First-principles data

[GGA-PBEsol] θ-Al2O3 (space group C2/m), Ni migration by the interstitial mechanism, path: the lowest for long-range travel along one line, charge 0 (remark: not checked against measurements): migration barrier = 0.43 eV, migration volume (positive if pressure raises the barrier) = -0.7 Å³, slope of the migration barrier with tensile biaxial strain in the (001) plane = 36 meV/%, slope of the migration barrier with tensile strain under uniaxial stress along [100] = -7 meV/%
[r²SCAN] hexagonal TaSi2 (tantalum disilicide) (space group P6222, #180), S_i migration, at the highest saddle point of the 3D migration path, S with 4 Si and 2 Ta neighbors and host Si off-site, while at the energy minimum S displaces one Si and sits on its site: Bader charge of S = -1.74 e, Bader volume of S = 15.9 Å³
[r2SCAN+rVV10//rev-vdW-DF2] SiH2SiH2 on nickel-terminated δ-Ni2Si(100) (axes b < a < c) with a pre-existing PF3 coverage of 2.9 per nm², A = 1.05 nm² (remark: the same calculation in rev-vdW-DF2 missed its lab check on clean surfaces; the layer rearranges into a higher form than its reference, and a lower one may exist): formation energy (against SiH4(g) and H2(g)) = -2.44 eV, change in adsorption energy from the clean surface (positive if weaker) = 0.36 eV
[harmonic transition-state theory on r2SCAN+rVV10//rev-vdW-DF2] formation of Co(CH3C(O)CHC(CH2)O)(acac)2* + H* from Co(acac)3* on Co(0001), acac: acetylacetonate (remark: the same calculation in rev-vdW-DF2 missed its lab check on barriers; its magnetic state may differ from rev-vdW-DF2's; close to its periodic image, so may depend on the cell's size; the barrier may be far too high, as the path may not begin at the reactant's lowest pose; it probably has a faster way to split): log10 of the forward rate constant in s⁻¹ (200 °C) = 3.2, log10 of the forward rate constant in s⁻¹ (300 °C) = 4.8, log10 of the forward rate constant in s⁻¹ (400 °C) = 6.0, log10 of the backward rate constant in s⁻¹ (300 °C, per site at unit coverages) = 0.1, log10 of the reaction probability per collision from the gas (300 °C) = 0.0
[r2SCAN+rVV10 with HSE06 band edges] Bi3SbTe6 (space group R-3m), B on Te's site, an ordered alloy, on the 3a site with 6 Bi neighbours at a mean 3.26 Å, with the pure elements as reservoirs (remark: not checked against measurements): formation energy with Fermi level in mid gap = 4.14 eV, most stable charge with Fermi level in mid gap = -3 e
[HSE06 on r2SCAN+rVV10 geometries] layered hexagonal (held flat) AlN with Sb on 8.33% of the cation sites, stress-free, one quasi-random Al44Sb4N48 cell (remark: this method missed its lab check): theoretical band gap (counting any defect levels) = 1.29 eV
[LC-ωPBE-D3(BJ)/SMD//B3LYP-D4] the aqueous cleavage of the Si-N bond of SiH(OH)2-NHSiH3 (a cluster model of silicon nitride) by two HF, 3 further explicit waters, etchant at 1 mol/L, its parts already together, associative path (remark: this method missed its lab check): Gibbs energy of the reactant complex relative to the separated reactants (25 °C) = 25.8 kJ/mol, Gibbs energy of the first transition state relative to the separated reactants (Si-F forms, 25 °C) = 48.1 kJ/mol, Gibbs energy of the intermediate relative to the separated reactants (adduct, 25 °C) = -10.4 kJ/mol, Gibbs energy of the product complex relative to the separated reactants (25 °C) = -45.0 kJ/mol
[RPBE//r2SCAN+rVV10] amorphous Si3N4 slab bearing 4.3 NH2 and 4.3 NH per square nanometer of surface, etch step (*N)2(*NH)Si(NH2) + HF(g) + NH3(g) → (*N)2SiF(NH2)···*NH2 + NH3(g) (HF adding across the Si-N back bond (to *NH), with NH3 as the proton's relay), Si site (starting bonds N 1.71, N 1.71, N 1.81, N 1.85 Å), cell area 1.16 nm² (remark: r2SCAN+rVV10 missed its lab check on barriers; a higher saddle may lie on the way; a lower path may exist; its edge-sharing tetrahedra may be unusually reactive; one patch of a glass that a learned potential made; one site of one small amorphous model; other bonds change too; the saddle covers only a later part of the step; the surface is metastable, as it has a lower form): activation barrier (from the adsorbed state) = 1.03 eV, transition-state energy (relative to the separated reactants) = 0.34 eV
[ωB97M-V//r2SCAN+rVV10] CuCl(110) surface, reaction Cu* + Cl* + CH4(g) → Cu(CH3)* + HCl(g) at a top Cu atom (originally bonded to 3 Cl), cell area 1.60 nm² (remark: not checked against measurements; the whole slab distorted, so it may not be the real surface): reaction energy of the ligand's uptake = 1.85 eV
[BEEF-vdW on rev-vdW-DF2 geometries] clean RuAl(110), ordered monolayer of the phosphonic acid C6H2F5O3P (R-PO(OH)2 → RPO3H* + ½ H2, R = pentafluorophenyl), packing density 3.99 molecules/nm², 2 per supercell (remark: this kind of calculation missed its lab check; r2SCAN+rVV10's magnetism here may be an artefact; such changes were mostly too negative): change in work function on coating = -0.25 eV
[HSE06 on r2SCAN geometries] a-InGaO (In:Ga = 2:1), O atom (bonded to 3 In and 1 Ga; 3.32 Å from the defect) at an O vacancy with one H 2.6 Å away (charge -1; as H on metal; the missing O was bonded to 2 In and 1 Ga; the metals nearest to the vacant site are In at 1.4 Å, In at 1.9 Å, Ga at 2.2 Å, In at 3.4 Å and In at 3.4 Å) (remark: such values missed their lab check; a learned potential made the glass; metals trap two of the electrons, and in HSE06 such forms are almost never as stable as charge +1): quadrupole coupling C_Q of ¹⁷O = -3.02 MHz
[RPBE] isolated Zn adatom on W(110) (remark: the same calculation in r2SCAN+rVV10 missed its lab check on barriers): hopping diffusion barrier in the easiest direction = 0.216 eV
[HSE] wurtzite AlN (space group P63mc), Be on Al's site next to a vacancy of N, in its lowest form at each charge (remark: not checked against measurements): lowest principal value of the elastic dipole (positive if it expands the crystal) (charge 0) = -9.2 eV, middle principal value of the elastic dipole (positive if it expands the crystal) (charge 0) = -9.1 eV, highest principal value of the elastic dipole (positive if it expands the crystal) (charge 0) = -0.9 eV
[r2SCAN+rVV10 on rescaled r2SCAN geometries] tetragonal N2 Ta1 Ti1 (space group I41/amd, #141), O at a vacancy trap on the Ti sublattice, O environment Ti_1Ta_2N_3 (remark: not checked against measurements; the real crystal is probably full of vacancies, unlike this ideal one): binding energy of interstitial O to the vacancy (positive if they attract, without zero-point energy) = 0.86 eV, binding energy of interstitial O to the vacancy (positive if they attract, with zero-point energy from r2SCAN) = 0.87 eV
[r2SCAN on HSE06 geometries] wurtzite ZnO (space group P63mc), Te on O's site, charge +1, spin 1/2, about C1 symmetry, nucleus: O with 4 Zn at 1.95 to 2.01 Å, 3.18 Å from the atom with the most spin (remark: in a test radical the isotropic part was over 25% off the all-electron value): isotropic ¹⁷O hyperfine coupling a = -28.6 MHz, axial ¹⁷O hyperfine coupling b (A∥ = a + 2b) = -14.9 MHz
[r2SCAN ΔSCF] zinc-blende ZnSe (space group F-43m), Sn on Zn's site, charge 0, atom: Se with 3 Zn at 2.43 Å and 1 Sn at 2.82 Å, 2.8 Å from the defect (remark: such values missed their lab check, which had only other elements): core-level Se 3d binding-energy shift (relative to the perfect crystal) = -0.45 eV, initial-state part of the Se 3d shift (relative to the perfect crystal) = -0.25 eV, final-state (screening) part of the Se 3d shift (relative to the perfect crystal) = -0.20 eV